Calculated properties

| crystal | symmetry | case | functional | remark | result |
|---|---|---|---|---|---|
| beta-silicon nitride | - | substitutional phosphorus on the silicon site adjacent to substitutional phosphorus on the silicon site, charge -2, C1 symmetry, local vibrational mode: the 2nd highest of 4 found about its light atoms, mostly of atoms other than the defect's P, in a phonon gap | r²SCAN | further local modes may be missing | fraction of the mode's kinetic energy on an N atom 1.70 Å from the defect's P (larger fraction of 2 such atoms) 0.19; mode kinetic energy fraction on N at 1.69 Å from the defect's P 0.15; proportion of the vibrational mode's kinetic energy carried by an N neighbour 1.70 Å away from the P of the defect (lesser share of 2 such neighbours) 0.10; fractional contribution of the defect's phosphorus atom to the kinetic energy of the mode 0.02 |
| 4H-silicon carbide | - | substitutional titanium on the silicon site adjacent to antisite carbon on the silicon sublattice, 4H polytype, charge 0, C1 symmetry, local vibrational mode: the 5th highest of 5 found about its light atoms, mostly of atoms other than the defect's C, in a phonon gap | r²SCAN | the defect has a further local mode, which wasn't calculated | E_kin(atom)/E_kin(mode) for one C at 1.70 Å from the defect C 0.46; E_kin(atom)/E_kin(mode) for one C at 1.69 Å from the defect C 0.16; fractional contribution of the defect's carbon atom to the kinetic energy of the mode 0.10 |
| low quartz (silica) | - | substitutional sulfur on the oxygen site adjacent to substitutional boron on the silicon site, charge 0, C1 symmetry, local vibrational mode: the 2nd highest of 4 | r²SCAN | - | fractional contribution of the defect's boron atom to the kinetic energy of the mode 0.47; fraction of the mode's kinetic energy on an O atom 1.38 Å from the defect's B (larger fraction of 2 such atoms) 0.25; proportion of the vibrational mode's kinetic energy carried by an O neighbour 1.38 Å away from the B of the defect (lesser share of 2 such neighbours) 0.09; angle between the c axis and the displacement of the defect B atom 51 deg |
| α-Al2O3 | R-3c | Ca on Al's site next to interstitial H, charge +2, C1 symmetry, local vibrational mode: the 2nd highest of 2, a bend or wag of H across its bond to O | r²SCAN | - | fractional contribution of the defect's hydrogen atom to the kinetic energy of the mode 0.94; angle between the c axis and the displacement of the defect H atom 52 deg |